Relaxed structures from a DFT study of Ru(EtCp)(dmpd) adsorbed on Ru(10-15) precovered with 5.9 O per nm²

They can include metastable forms and reference structures, such as a clean host or a free molecule. Learned potentials proposed many of the starting structures, and made any amorphous part.

A slab (C14H20O10Ru101), relaxed in rev-vdW-DF2 with the first 50 atoms held:
145
Lattice="14.2115 0 0 -6.4626 11.9131 0 0 0 27.5" pbc="T T F"
Ru 7.378 0.919 6
Ru 6.086 3.301 6
Ru 4.793 5.684 6
Ru 3.501 8.067 6
Ru 2.208 10.449 6
Ru 0.273 0.148 6.134
Ru -1.02 2.53 6.134
Ru -2.312 4.913 6.134
Ru -3.605 7.296 6.134
Ru -4.897 9.678 6.134
Ru 4.793 1.058 6.803
Ru 3.501 3.441 6.803
Ru 2.208 5.824 6.803
Ru 0.916 8.206 6.803
Ru -0.377 10.589 6.803
Ru 11.899 0.287 6.937
Ru 10.607 2.67 6.937
Ru 9.314 5.053 6.937
Ru 8.022 7.435 6.937
Ru 6.729 9.818 6.937
Ru 2.208 1.198 7.607
Ru 0.916 3.581 7.607
Ru -0.377 5.963 7.607
Ru -1.669 8.346 7.607
Ru -2.962 10.729 7.607
Ru 9.314 0.427 7.741
Ru 8.022 2.81 7.741
Ru 6.729 5.192 7.741
Ru 5.437 7.575 7.741
Ru 4.144 9.957 7.741
Ru -0.377 1.338 8.41
Ru -1.669 3.72 8.41
Ru -2.962 6.103 8.41
Ru -4.254 8.485 8.41
Ru -5.547 10.868 8.41
Ru 6.729 0.567 8.544
Ru 5.437 2.949 8.544
Ru 4.144 5.332 8.544
Ru 2.852 7.714 8.544
Ru 1.559 10.097 8.544
Ru 11.25 1.477 9.214
Ru 9.957 3.86 9.214
Ru 8.665 6.242 9.214
Ru 7.372 8.625 9.214
Ru 6.08 11.008 9.214
Ru 4.144 0.706 9.348
Ru 2.852 3.089 9.348
Ru 1.559 5.471 9.348
Ru 0.267 7.854 9.348
Ru -1.026 10.237 9.348
Ru 8.66 1.603 10.015
Ru 7.369 4.006 10.026
Ru 6.068 6.39 10.025
Ru 4.788 8.761 10.03
Ru 3.498 11.151 10.002
Ru 0.276 3.232 10.135
Ru -1.014 5.606 10.118
Ru -2.302 8 10.137
Ru 1.576 0.861 10.153
Ru -3.596 10.372 10.161
Ru 3.478 6.52 10.727
Ru 6.075 1.749 10.81
Ru 4.797 4.157 10.809
Ru 2.227 8.909 10.791
Ru 0.9 11.286 10.811
Ru 13.158 0.988 10.945
Ru 10.577 5.748 10.932
Ru 9.292 8.13 10.939
Ru 8 10.5 10.937
Ru 11.891 3.35 10.961
Ru 3.475 1.871 11.622
Ru 0.886 6.64 11.648
Ru -0.413 9.035 11.619
Ru -1.708 11.399 11.639
Ru 10.568 1.156 11.72
Ru 9.311 3.489 11.665
Ru 2.164 4.271 11.65
Ru 6.779 8.306 11.716
Ru 7.963 5.856 11.813
Ru 5.397 10.648 11.839
Ru -1.681 6.736 12.326
Ru 0.932 2.091 12.365
Ru -0.456 4.424 12.392
Ru -2.898 9.165 12.382
Ru -4.171 11.617 12.397
Ru 8.042 1.213 12.489
Ru 6.722 3.752 12.523
Ru 2.879 10.784 12.47
Ru 5.473 6.006 12.64
Ru 4.146 8.472 12.638
Ru 11.232 4.636 13.113
Ru 9.978 6.881 13.137
Ru 8.673 9.362 13.149
Ru 7.415 11.724 13.15
Ru 2.943 6.228 13.158
Ru 12.487 2.241 13.318
Ru 4.073 3.789 13.298
Ru 1.563 8.524 13.274
Ru 5.36 1.343 13.416
Ru 0.232 10.923 13.362
O 7.137 5.456 13.621
O 4.508 10.205 13.613
O 7.11 2.285 13.856
O 0.023 1.587 14.031
O -3.871 8.603 14.033
O 4.51 7.08 14.084
O -5.122 11.095 14.062
H 1.517 5.026 14.302
H 10.601 0.459 14.435
H 9.789 2.101 14.371
C 10.719 1.547 14.486
O 4.292 2.571 14.614
H 9.156 3.904 14.557
O 0.73 9.425 14.614
O -0.746 11.846 14.672
C 9.922 4.674 14.752
H -0.116 7.228 14.776
H 9.339 5.623 14.89
Ru -1.269 4.536 15.081
C 0.829 5.195 15.144
C -0.028 6.327 15.376
C 11.663 1.999 15.458
H 1.824 2.595 15.536
H 12.535 0.013 15.604
C 10.809 4.46 15.913
C 12.444 0.936 16.201
C 11.554 3.268 16.177
C 0.682 4.264 16.228
H 13.452 1.268 16.478
C 1.528 3.061 16.487
C -0.726 6.09 16.592
H 3.369 4.209 16.759
H 10.461 6.416 16.796
H 0.949 2.31 17.048
H -1.445 6.769 17.04
H 11.893 0.677 17.122
C -0.293 4.831 17.105
C 10.494 5.356 17.092
H 11.892 3.18 17.213
C 2.779 3.449 17.292
H 3.422 2.571 17.435
H 9.487 5.094 17.461
H 11.198 5.239 17.927
H -0.638 4.365 18.026
H 2.506 3.855 18.278

A slab (C14H20O10Ru101), relaxed in rev-vdW-DF2 with the first 50 atoms held:
145
Lattice="14.2115 0 0 -6.4626 11.9131 0 0 0 27.5" pbc="T T F"
Ru 7.378 0.919 6
Ru 6.086 3.301 6
Ru 4.793 5.684 6
Ru 3.501 8.067 6
Ru 2.208 10.449 6
Ru 0.273 0.148 6.134
Ru -1.02 2.53 6.134
Ru -2.312 4.913 6.134
Ru -3.605 7.296 6.134
Ru -4.897 9.678 6.134
Ru 4.793 1.058 6.803
Ru 3.501 3.441 6.803
Ru 2.208 5.824 6.803
Ru 0.916 8.206 6.803
Ru -0.377 10.589 6.803
Ru 11.899 0.287 6.937
Ru 10.607 2.67 6.937
Ru 9.314 5.053 6.937
Ru 8.022 7.435 6.937
Ru 6.729 9.818 6.937
Ru 2.208 1.198 7.607
Ru 0.916 3.581 7.607
Ru -0.377 5.963 7.607
Ru -1.669 8.346 7.607
Ru -2.962 10.729 7.607
Ru 9.314 0.427 7.741
Ru 8.022 2.81 7.741
Ru 6.729 5.192 7.741
Ru 5.437 7.575 7.741
Ru 4.144 9.957 7.741
Ru -0.377 1.338 8.41
Ru -1.669 3.72 8.41
Ru -2.962 6.103 8.41
Ru -4.254 8.485 8.41
Ru -5.547 10.868 8.41
Ru 6.729 0.567 8.544
Ru 5.437 2.949 8.544
Ru 4.144 5.332 8.544
Ru 2.852 7.714 8.544
Ru 1.559 10.097 8.544
Ru 11.25 1.477 9.214
Ru 9.957 3.86 9.214
Ru 8.665 6.242 9.214
Ru 7.372 8.625 9.214
Ru 6.08 11.008 9.214
Ru 4.144 0.706 9.348
Ru 2.852 3.089 9.348
Ru 1.559 5.471 9.348
Ru 0.267 7.854 9.348
Ru -1.026 10.237 9.348
Ru 8.666 1.618 10.023
Ru 7.348 3.998 9.995
Ru 6.081 6.396 10.002
Ru 4.798 8.766 10.014
Ru 3.498 11.145 9.993
Ru 1.561 0.85 10.146
Ru 0.276 3.23 10.135
Ru -1.013 5.611 10.113
Ru -2.309 7.996 10.133
Ru -3.587 10.382 10.153
Ru 6.076 1.739 10.776
Ru 4.782 4.145 10.805
Ru 3.51 6.534 10.781
Ru 2.223 8.903 10.793
Ru 0.882 11.29 10.795
Ru 10.621 5.752 10.944
Ru 9.282 8.108 10.945
Ru 7.982 10.489 10.941
Ru 13.154 0.998 10.955
Ru 11.885 3.36 10.977
Ru 3.439 1.849 11.586
Ru 2.178 4.262 11.614
Ru 0.897 6.652 11.61
Ru -0.439 9.045 11.594
Ru 10.582 1.16 11.71
Ru 9.323 3.489 11.713
Ru 7.987 5.943 11.745
Ru -1.704 11.406 11.69
Ru 6.724 8.24 11.751
Ru 5.389 10.645 11.828
Ru -1.649 6.76 12.322
Ru 0.951 2.09 12.359
Ru -0.429 4.441 12.384
Ru -2.937 9.15 12.376
Ru -4.213 11.596 12.38
Ru 8.056 1.159 12.511
Ru 6.671 3.603 12.543
Ru 5.405 5.984 12.527
Ru 2.882 10.855 12.459
Ru 4.114 8.517 12.712
O 8.28 4.54 13.108
Ru 7.401 11.714 13.145
Ru 11.295 4.67 13.156
Ru 10.021 6.923 13.157
Ru 8.66 9.342 13.165
Ru 5.391 1.359 13.304
Ru 12.482 2.257 13.327
Ru 4.104 3.864 13.307
Ru 3.008 6.259 13.337
Ru 1.591 8.48 13.275
Ru 0.244 10.924 13.299
O 4.483 10.297 13.597
O 7.146 2.163 13.942
O 0.018 1.583 14.008
H 1.522 4.988 14.081
O -3.876 8.64 14.081
O -5.152 11.08 14.068
O 4.614 5.505 14.353
O 3.159 7.945 14.413
H 10.636 0.579 14.545
H 9.879 2.244 14.502
O 4.305 2.363 14.48
O 0.583 9.606 14.532
C 10.79 1.661 14.622
H -0.023 7.241 14.673
H 9.382 4.065 14.811
C 10.18 4.806 14.947
C 0.965 5.219 15.008
Ru -1.124 4.56 15.098
H 9.658 5.795 15.073
C 0.123 6.353 15.285
H 2 2.619 15.384
C 11.768 2.067 15.574
H 12.584 0.053 15.653
C 0.894 4.299 16.113
C 11.077 4.568 16.085
C 12.56 0.973 16.258
C 1.738 3.091 16.342
C 11.762 3.33 16.302
H -0.618 1.272 16.475
H 3.602 4.218 16.555
C -0.477 6.137 16.553
H 1.168 2.344 16.918
C -0.012 4.883 17.05
H -3.418 6.517 17.004
H -1.16 6.823 17.043
C 3.017 3.469 17.109
H 12.061 0.727 17.211
H 3.65 2.582 17.244
H 12.17 3.22 17.312
C 10.828 5.454 17.286
H 9.835 5.199 17.697
H -0.291 4.431 18
H 2.774 3.886 18.098
H -2.647 5.318 18.089

A slab (C14H20O10Ru101), relaxed in rev-vdW-DF2 with the first 50 atoms held:
145
Lattice="14.2115 0 0 -6.4626 11.9131 0 0 0 27.5" pbc="T T F"
Ru 7.378 0.919 6
Ru 6.086 3.301 6
Ru 4.793 5.684 6
Ru 3.501 8.067 6
Ru 2.208 10.449 6
Ru 0.273 0.148 6.134
Ru -1.02 2.53 6.134
Ru -2.312 4.913 6.134
Ru -3.605 7.296 6.134
Ru -4.897 9.678 6.134
Ru 4.793 1.058 6.803
Ru 3.501 3.441 6.803
Ru 2.208 5.824 6.803
Ru 0.916 8.206 6.803
Ru -0.377 10.589 6.803
Ru 11.899 0.287 6.937
Ru 10.607 2.67 6.937
Ru 9.314 5.053 6.937
Ru 8.022 7.435 6.937
Ru 6.729 9.818 6.937
Ru 2.208 1.198 7.607
Ru 0.916 3.581 7.607
Ru -0.377 5.963 7.607
Ru -1.669 8.346 7.607
Ru -2.962 10.729 7.607
Ru 9.314 0.427 7.741
Ru 8.022 2.81 7.741
Ru 6.729 5.192 7.741
Ru 5.437 7.575 7.741
Ru 4.144 9.957 7.741
Ru -0.377 1.338 8.41
Ru -1.669 3.72 8.41
Ru -2.962 6.103 8.41
Ru -4.254 8.485 8.41
Ru -5.547 10.868 8.41
Ru 6.729 0.567 8.544
Ru 5.437 2.949 8.544
Ru 4.144 5.332 8.544
Ru 2.852 7.714 8.544
Ru 1.559 10.097 8.544
Ru 11.25 1.477 9.214
Ru 9.957 3.86 9.214
Ru 8.665 6.242 9.214
Ru 7.372 8.625 9.214
Ru 6.08 11.008 9.214
Ru 4.144 0.706 9.348
Ru 2.852 3.089 9.348
Ru 1.559 5.471 9.348
Ru 0.267 7.854 9.348
Ru -1.026 10.237 9.348
Ru 8.666 1.629 10.037
Ru 7.35 3.993 10.001
Ru 6.088 6.383 10.022
Ru 4.799 8.772 10.022
Ru 3.489 11.137 9.998
Ru -1.009 5.609 10.121
Ru -2.3 7.995 10.114
Ru 1.577 0.86 10.151
Ru 0.282 3.232 10.152
Ru -3.589 10.385 10.152
Ru 6.073 1.752 10.828
Ru 4.797 4.151 10.802
Ru 3.501 6.506 10.763
Ru 2.211 8.91 10.791
Ru 0.908 11.276 10.786
Ru 13.162 0.994 10.948
Ru 10.608 5.745 10.916
Ru 9.296 8.122 10.92
Ru 7.995 10.501 10.932
Ru 11.874 3.341 10.995
Ru 3.464 1.875 11.624
Ru 0.895 6.635 11.6
Ru -1.704 11.417 11.626
Ru 10.574 1.149 11.703
Ru 9.342 3.501 11.733
Ru 2.167 4.293 11.681
Ru 6.779 8.268 11.722
Ru -0.419 9.034 11.656
Ru 7.998 5.931 11.754
Ru 5.402 10.641 11.837
Ru -1.67 6.753 12.307
Ru 0.97 2.099 12.354
Ru -0.442 4.43 12.368
Ru -2.926 9.15 12.363
Ru -4.172 11.611 12.387
Ru 8.069 1.185 12.503
Ru 6.677 3.682 12.548
Ru 5.41 6.029 12.512
Ru 2.835 10.734 12.531
Ru 4.207 8.481 12.569
Ru 10.021 6.972 13.105
Ru 7.42 11.708 13.131
O 8.338 4.572 13.17
Ru 11.324 4.623 13.169
Ru 8.705 9.353 13.155
Ru 12.429 2.199 13.307
Ru 4.097 3.806 13.294
Ru 2.917 6.187 13.29
Ru 1.518 8.605 13.271
Ru 0.302 10.866 13.294
Ru 5.335 1.355 13.431
O 4.484 10.214 13.611
O 7.099 2.208 13.879
O -0.009 1.6 13.976
O 4.627 7.078 13.998
O -3.839 8.637 14.099
O -5.118 11.101 14.059
H 10.701 0.325 14.35
H 1.037 4.808 14.318
H 9.875 1.934 14.542
O 1.873 7.322 14.527
C 10.823 1.391 14.564
O 4.304 2.571 14.623
H 9.777 3.774 14.602
O -0.671 11.719 14.582
H -0.671 6.91 14.718
C 0.388 4.97 15.185
C 10.318 4.436 15.3
H 9.816 5.408 15.406
C -0.494 6.08 15.401
H 6.183 11.624 15.374
Ru -1.675 4.206 15.511
C 11.694 1.639 15.676
H 1.559 2.478 15.691
C 12.593 0.512 16.13
H 13.615 0.845 16.358
C 0.401 4.144 16.357
C 11.497 2.674 16.646
C 1.332 3.007 16.628
C 10.722 3.875 16.57
H 3.123 4.257 16.618
C -1.049 5.947 16.707
H 12.163 0.065 17.043
H -1.749 6.638 17.171
H 0.849 2.281 17.303
C 2.632 3.519 17.269
C -0.493 4.765 17.292
H 3.335 2.688 17.419
H 11.918 2.463 17.635
H 10.246 5.664 17.691
C 10.328 4.579 17.84
H 2.434 3.998 18.24
H 9.335 4.215 18.154
H -0.71 4.386 18.29
H 11.03 4.378 18.662

A slab (C14H20O10Ru101), relaxed in rev-vdW-DF2 with the first 50 atoms held:
145
Lattice="14.2115 0 0 -6.4626 11.9131 0 0 0 27.5" pbc="T T F"
Ru 7.378 0.919 6
Ru 6.086 3.301 6
Ru 4.793 5.684 6
Ru 3.501 8.067 6
Ru 2.208 10.449 6
Ru 0.273 0.148 6.134
Ru -1.02 2.53 6.134
Ru -2.312 4.913 6.134
Ru -3.605 7.296 6.134
Ru -4.897 9.678 6.134
Ru 4.793 1.058 6.803
Ru 3.501 3.441 6.803
Ru 2.208 5.824 6.803
Ru 0.916 8.206 6.803
Ru -0.377 10.589 6.803
Ru 11.899 0.287 6.937
Ru 10.607 2.67 6.937
Ru 9.314 5.053 6.937
Ru 8.022 7.435 6.937
Ru 6.729 9.818 6.937
Ru 2.208 1.198 7.607
Ru 0.916 3.581 7.607
Ru -0.377 5.963 7.607
Ru -1.669 8.346 7.607
Ru -2.962 10.729 7.607
Ru 9.314 0.427 7.741
Ru 8.022 2.81 7.741
Ru 6.729 5.192 7.741
Ru 5.437 7.575 7.741
Ru 4.144 9.957 7.741
Ru -0.377 1.338 8.41
Ru -1.669 3.72 8.41
Ru -2.962 6.103 8.41
Ru -4.254 8.485 8.41
Ru -5.547 10.868 8.41
Ru 6.729 0.567 8.544
Ru 5.437 2.949 8.544
Ru 4.144 5.332 8.544
Ru 2.852 7.714 8.544
Ru 1.559 10.097 8.544
Ru 11.25 1.477 9.214
Ru 9.957 3.86 9.214
Ru 8.665 6.242 9.214
Ru 7.372 8.625 9.214
Ru 6.08 11.008 9.214
Ru 4.144 0.706 9.348
Ru 2.852 3.089 9.348
Ru 1.559 5.471 9.348
Ru 0.267 7.854 9.348
Ru -1.026 10.237 9.348
Ru 8.67 1.619 10.031
Ru 7.356 4.001 10.013
Ru 6.075 6.382 10.023
Ru 3.507 11.149 10.001
Ru 0.277 3.233 10.137
Ru -1.011 5.608 10.116
Ru -2.304 8.004 10.136
Ru 4.809 8.773 10.052
Ru 1.573 0.847 10.155
Ru -3.589 10.382 10.157
Ru 3.5 6.518 10.735
Ru 6.09 1.751 10.78
Ru 4.789 4.147 10.809
Ru 2.217 8.896 10.797
Ru 0.899 11.285 10.795
Ru 10.627 5.744 10.936
Ru 9.311 8.134 10.931
Ru 8.005 10.497 10.937
Ru 13.15 0.99 10.955
Ru 11.875 3.349 10.983
Ru 3.448 1.882 11.595
Ru 2.164 4.278 11.642
Ru 0.888 6.644 11.637
Ru -0.416 9.035 11.598
Ru 10.581 1.16 11.719
Ru 9.326 3.488 11.721
Ru -1.689 11.394 11.674
Ru 8 5.924 11.756
Ru 6.776 8.276 11.781
Ru 5.396 10.657 11.854
Ru -1.657 6.762 12.323
Ru 0.957 2.092 12.354
Ru -0.446 4.428 12.393
Ru -2.904 9.172 12.394
Ru -4.137 11.631 12.385
Ru 8.041 1.16 12.516
Ru 5.35 6.013 12.52
Ru 2.891 10.786 12.46
Ru 6.653 3.632 12.566
Ru 4.121 8.441 12.644
O 8.293 4.522 13.126
Ru 10.036 6.934 13.132
Ru 7.438 11.723 13.146
Ru 11.296 4.666 13.164
Ru 2.898 6.221 13.19
Ru 8.653 9.358 13.224
Ru 5.397 1.331 13.302
Ru 12.52 2.241 13.334
Ru 4.093 3.775 13.284
Ru 1.544 8.527 13.287
Ru 0.237 10.949 13.304
O 7.756 7.635 13.461
O 4.48 10.183 13.614
O 0.063 1.578 14.02
O 7.131 2.161 13.951
O -5.079 11.082 14.027
O 4.546 7.029 14.076
O -3.784 8.624 14.118
H 1.605 4.916 14.192
H 10.614 0.482 14.447
H 9.879 2.158 14.475
O 4.37 2.454 14.538
C 10.783 1.558 14.555
O 0.632 9.585 14.552
H 0.019 7.165 14.692
H 9.435 3.922 14.801
C 10.211 4.675 14.991
Ru -1.11 4.492 15.108
C 0.988 5.148 15.08
H 9.686 5.643 15.151
C 0.144 6.287 15.323
C 11.789 1.913 15.499
H 1.982 2.547 15.478
H 6.099 11.793 15.51
C 12.554 0.78 16.149
C 11.108 4.389 16.114
C 0.871 4.232 16.182
C 11.817 3.156 16.266
H 13.592 1.05 16.384
C 1.694 3.012 16.432
C -0.505 6.08 16.57
H 3.559 4.117 16.718
H 1.096 2.268 16.982
H -1.205 6.77 17.032
H 12.043 0.506 17.089
C -0.064 4.825 17.085
H 10.778 6.286 17.12
C 2.952 3.365 17.243
H 12.247 3.009 17.262
H 3.576 2.472 17.383
C 10.851 5.214 17.356
H 9.872 4.91 17.769
H -0.381 4.376 18.024
H -2.61 5.069 18.145
H 2.685 3.77 18.231

A slab (C14H20O10Ru101, net moment 0.4 μB), relaxed in rev-vdW-DF2 with the first 50 atoms held:
145
Lattice="14.2115 0 0 -6.4626 11.9131 0 0 0 27.5" pbc="T T F"
Ru 7.378 0.919 6
Ru 6.086 3.301 6
Ru 4.793 5.684 6
Ru 3.501 8.067 6
Ru 2.208 10.449 6
Ru 0.273 0.148 6.134
Ru -1.02 2.53 6.134
Ru -2.312 4.913 6.134
Ru -3.605 7.296 6.134
Ru -4.897 9.678 6.134
Ru 4.793 1.058 6.803
Ru 3.501 3.441 6.803
Ru 2.208 5.824 6.803
Ru 0.916 8.206 6.803
Ru -0.377 10.589 6.803
Ru 11.899 0.287 6.937
Ru 10.607 2.67 6.937
Ru 9.314 5.053 6.937
Ru 8.022 7.435 6.937
Ru 6.729 9.818 6.937
Ru 2.208 1.198 7.607
Ru 0.916 3.581 7.607
Ru -0.377 5.963 7.607
Ru -1.669 8.346 7.607
Ru -2.962 10.729 7.607
Ru 9.314 0.427 7.741
Ru 8.022 2.81 7.741
Ru 6.729 5.192 7.741
Ru 5.437 7.575 7.741
Ru 4.144 9.957 7.741
Ru -0.377 1.338 8.41
Ru -1.669 3.72 8.41
Ru -2.962 6.103 8.41
Ru -4.254 8.485 8.41
Ru -5.547 10.868 8.41
Ru 6.729 0.567 8.544
Ru 5.437 2.949 8.544
Ru 4.144 5.332 8.544
Ru 2.852 7.714 8.544
Ru 1.559 10.097 8.544
Ru 11.25 1.477 9.214
Ru 9.957 3.86 9.214
Ru 8.665 6.242 9.214
Ru 7.372 8.625 9.214
Ru 6.08 11.008 9.214
Ru 4.144 0.706 9.348
Ru 2.852 3.089 9.348
Ru 1.559 5.471 9.348
Ru 0.267 7.854 9.348
Ru -1.026 10.237 9.348
Ru 8.673 1.627 10.019
Ru 7.353 3.993 9.979
Ru 6.096 6.39 10.01
Ru 4.794 8.765 9.997
Ru 3.504 11.147 10
Ru 1.562 0.85 10.142
Ru 0.288 3.232 10.137
Ru -1.011 5.617 10.134
Ru -2.306 7.993 10.133
Ru -3.594 10.391 10.131
Ru 6.079 1.74 10.794
Ru 4.783 4.136 10.8
Ru 3.507 6.538 10.79
Ru 2.206 8.903 10.792
Ru 0.899 11.291 10.794
Ru 13.163 0.982 10.929
Ru 11.87 3.368 10.93
Ru 10.604 5.753 10.929
Ru 9.271 8.106 10.934
Ru 7.992 10.495 10.927
Ru 3.448 1.855 11.598
Ru 2.174 4.262 11.646
Ru 0.883 6.644 11.638
Ru -0.441 9.038 11.595
Ru 10.575 1.109 11.749
Ru 6.699 8.261 11.734
Ru -1.699 11.417 11.681
Ru 9.345 3.479 11.78
Ru 8.004 5.931 11.789
Ru 5.393 10.629 11.757
Ru 0.966 2.057 12.366
Ru -0.335 4.439 12.362
Ru -1.601 6.849 12.361
Ru -2.946 9.197 12.353
Ru 2.853 10.839 12.435
Ru -4.231 11.586 12.359
Ru 7.964 1.189 12.491
Ru 6.698 3.603 12.493
Ru 5.398 5.976 12.524
Ru 4.072 8.474 12.546
Ru 12.526 2.188 13.141
Ru 11.307 4.568 13.149
Ru 8.663 9.312 13.145
Ru 7.336 11.691 13.13
O 8.298 4.488 13.194
Ru 9.991 6.987 13.154
Ru 5.488 1.402 13.289
Ru 4.133 3.892 13.297
Ru 1.621 8.48 13.286
Ru 0.27 10.982 13.287
Ru 3.003 6.264 13.351
O -0.028 1.517 14.017
O -2.553 6.323 14.031
O -5.222 11.062 14.033
O -1.263 3.911 14.065
O -3.876 8.725 14.081
O 4.604 5.529 14.362
O 3.253 8.008 14.36
O 4.612 2.448 14.535
O 0.667 9.671 14.524
H -2.425 11.168 15.404
H -1.938 8.464 15.535
H 9.919 6.083 15.878
H 3.383 0.749 16.091
H -3.942 11.12 16.336
C -2.948 11.583 16.28
C -1.748 8.087 16.537
H -4.491 8.525 16.537
H -0.281 11.25 16.462
H 8.349 6.432 16.648
H 0.497 8.053 16.639
C 9.435 6.393 16.818
C -0.46 7.867 17.122
C 9.968 7.755 17.285
C -2.759 7.745 17.5
C -0.716 11.276 17.465
C -2.136 11.379 17.532
H 9.638 5.609 17.563
H 9.465 8.042 18.223
H -0.068 11.731 18.213
Ru -1.523 9.419 18.29
C -0.662 7.386 18.453
H -3.944 11.098 18.647
C -2.073 7.302 18.683
C -2.853 11.109 18.744
H 0.12 7.125 19.161
H -2.552 6.967 19.601
C -2.339 10.559 19.963
H -0.207 11.131 19.962
C -0.943 10.358 20.178
H -4.283 9.724 20.483
H -0.678 9.731 21.034
C -3.341 10.029 20.96
H -2.929 9.17 21.508
H -3.574 10.809 21.703

A slab (C14H20O10Ru101, net moment 0.4 μB), relaxed in rev-vdW-DF2 with the first 50 atoms held:
145
Lattice="14.2115 0 0 -6.4626 11.9131 0 0 0 27.5" pbc="T T F"
Ru 7.378 0.919 6
Ru 6.086 3.302 6
Ru 4.793 5.684 6
Ru 3.501 8.067 6
Ru 2.208 10.449 6
Ru 0.273 0.148 6.134
Ru -1.02 2.53 6.134
Ru -2.312 4.913 6.134
Ru -3.605 7.296 6.134
Ru -4.897 9.678 6.134
Ru 4.793 1.058 6.804
Ru 3.501 3.441 6.804
Ru 2.208 5.824 6.804
Ru 0.916 8.206 6.804
Ru -0.377 10.589 6.804
Ru 11.899 0.288 6.937
Ru 10.607 2.67 6.937
Ru 9.314 5.053 6.937
Ru 8.022 7.435 6.937
Ru 6.729 9.818 6.937
Ru 2.208 1.198 7.607
Ru 0.916 3.581 7.607
Ru -0.377 5.963 7.607
Ru -1.669 8.346 7.607
Ru -2.962 10.728 7.607
Ru 9.314 0.427 7.741
Ru 8.022 2.81 7.741
Ru 6.729 5.192 7.741
Ru 5.437 7.575 7.741
Ru 4.144 9.958 7.741
Ru -0.377 1.338 8.41
Ru -1.669 3.72 8.41
Ru -2.962 6.103 8.41
Ru -4.254 8.485 8.41
Ru -5.547 10.868 8.41
Ru 6.729 0.567 8.544
Ru 5.437 2.949 8.544
Ru 4.144 5.332 8.544
Ru 2.852 7.714 8.544
Ru 1.559 10.097 8.544
Ru 11.25 1.477 9.214
Ru 9.957 3.86 9.214
Ru 8.665 6.242 9.214
Ru 7.372 8.625 9.214
Ru 6.08 11.008 9.214
Ru 4.144 0.706 9.348
Ru 2.852 3.089 9.348
Ru 1.559 5.471 9.348
Ru 0.267 7.854 9.348
Ru -1.026 10.237 9.348
Ru 8.673 1.627 10.019
Ru 7.353 3.993 9.98
Ru 6.096 6.39 10.01
Ru 4.794 8.765 9.997
Ru 3.504 11.147 10
Ru 1.562 0.85 10.141
Ru 0.288 3.232 10.137
Ru -1.011 5.617 10.134
Ru -2.306 7.993 10.133
Ru -3.595 10.391 10.13
Ru 6.079 1.74 10.794
Ru 4.783 4.136 10.8
Ru 3.507 6.537 10.79
Ru 2.207 8.903 10.792
Ru 0.899 11.292 10.794
Ru 13.164 0.982 10.929
Ru 11.87 3.368 10.93
Ru 10.604 5.753 10.929
Ru 9.271 8.106 10.934
Ru 7.992 10.495 10.926
Ru 3.448 1.855 11.598
Ru 2.174 4.262 11.646
Ru 0.883 6.643 11.638
Ru -0.441 9.037 11.594
Ru 10.575 1.109 11.749
Ru 6.699 8.261 11.734
Ru -1.699 11.417 11.68
Ru 9.345 3.478 11.78
Ru 8.004 5.931 11.789
Ru 5.393 10.629 11.757
Ru 0.967 2.057 12.366
Ru -0.335 4.439 12.362
Ru -1.601 6.848 12.36
Ru -2.946 9.197 12.352
Ru 2.853 10.839 12.435
Ru -4.23 11.586 12.36
Ru 7.964 1.189 12.491
Ru 6.698 3.602 12.493
Ru 5.398 5.976 12.524
Ru 4.072 8.474 12.546
Ru 12.527 2.188 13.141
Ru 11.307 4.567 13.148
Ru 8.663 9.313 13.145
Ru 7.337 11.691 13.13
O 8.298 4.487 13.194
Ru 9.991 6.987 13.154
Ru 5.488 1.402 13.289
Ru 4.133 3.892 13.297
Ru 1.621 8.48 13.286
Ru 0.27 10.982 13.287
Ru 3.003 6.264 13.351
O -0.028 1.517 14.017
O -2.552 6.321 14.029
O -5.22 11.063 14.034
O -1.263 3.911 14.065
O -3.876 8.726 14.078
O 4.604 5.529 14.361
O 3.253 8.008 14.36
O 4.612 2.448 14.535
O 0.665 9.67 14.524
H -2.37 11.159 15.43
H -1.962 8.455 15.517
H 9.817 6.135 15.791
H 3.465 0.741 16.14
H -3.897 11.127 16.346
C -2.892 11.569 16.309
C -1.785 8.049 16.51
H -4.519 8.559 16.522
H -0.235 11.168 16.506
H 8.264 6.5 16.585
H 0.459 7.959 16.616
C 9.35 6.429 16.745
C -0.504 7.785 17.092
C 9.921 7.762 17.247
H 9.54 5.616 17.461
C -2.806 7.708 17.462
C -0.677 11.188 17.506
C -2.095 11.322 17.564
H 9.426 8.035 18.194
Ru -1.534 9.335 18.29
H -0.025 11.613 18.267
C -0.721 7.279 18.412
C -2.135 7.223 18.636
H -3.917 11.064 18.662
C -2.827 11.047 18.766
H 0.053 6.984 19.116
H -2.624 6.88 19.546
C -2.334 10.464 19.978
H -0.188 10.983 20.002
C -0.944 10.225 20.2
H -4.302 9.669 20.472
H -0.702 9.576 21.046
C -3.355 9.94 20.96
H -2.968 9.06 21.492
H -3.572 10.711 21.718
